DFT results

formula, symmetry, system, method, remark, result, lab value
rhombohedral PbCd5Se6, "R3, rhombohedral", "V(Cd)^0 defect (site 2 of 3), 24-atom host supercell", r2SCAN+rVV10, -, calculated widest gap near the Fermi level 0.495 eV; calculated gap between filled and empty levels 0.495 eV, -
K2H2VOF5, C2/c, "Pb substituting for V, 1 in 4", r²SCAN, doubtful, calculated widest gap near the Fermi level 1.339 eV, -
beta1-K2UF6, -, -, M11, doubtful, calculated widest gap near the Fermi level 9.453 eV, -
baddeleyite-type TiO2, "P21/c, monoclinic", "Y(Ti) defect, Y doping level: 25%", r²SCAN, doubtful, calculated widest gap near the Fermi level 1.413 eV, "undoped TiO2 (anatase, I41/amd): band gap = 3.3 eV (298 K, stated as direct)"